Computed values

crystal; system; method; remark; result
CaMgSi₂O₆ glass; one H2 molecule, at one cell's bottleneck, in a ring of 4 Ca, 1 Mg, 1 Si and 6 O atoms, centred 1.93 Å from the nearest atom of the undisturbed glass, closest contact H to O 2.01 Å, at the transition state; r2SCAN+rVV10; a learned potential made the glass; "sum of the net Bader charges of the molecule's atoms -0.01 e; bond distance within the molecule 0.746 Å; largest single-atom displacement of the glass network 0.29 Å; glass-network distortion energy ΔE_dist 0.25 eV"
amorphous Si₄₀O₇₀ (SiOₓ, x = 1.75); one NH3 molecule, at rest in the lowest-energy site of one cell, centered 2.29 Å from the nearest atom of the pristine glass, shortest contact H–O 1.94 Å; r2SCAN+rVV10; the glass is a bond-switching model; "sum of the net Bader charges of the molecule's atoms 0.07 e; greatest distance between bonded atoms of the molecule 1.025 Å; largest single-atom displacement of the glass network 0.35 Å; glass-network distortion energy ΔE_dist 1.32 eV"